With DFT (PBEsol), we obtain for tetragonal SrRu2PbO6 [#123] (pressure: 2 GPa) a calculated bandgap of 0.0 eV.
With DFT-LDA, we obtain for hexagonal WMoP2I2 [#187] (pressure: 6 GPa) a calculated bandgap of 0.0 eV.
Calculations on monoclinic TaMo2GeSi5 [#8] with DFT (PBEsol) yield a calculated bandgap of 0.0 eV.
With DFT-LDA, we obtain for TeSe3 [Cmmm] a calculated bandgap of 0.0 eV.
With DFT (PBEsol), we obtain for tetragonal CrFeAl2Ge2 [#115] ((100) biaxial strain, ε = +2%) a calculated bandgap of 0.0 eV.
With GLLB-SC, we obtain for a freestanding sheet of Bi2S3 (uniaxially strained by +6% along a shortest lattice vector) a calculated bandgap of 1.7 eV.
Calculations on tetragonal Re2AgIn [#123] with r²SCAN+rVV10 yield a calculated bandgap of 0.0 eV.
With r²SCAN+rVV10, we obtain for orthorhombic In2B3Sb5 [#42] (pressure: 0.5 GPa) a calculated bandgap of 0.0 eV.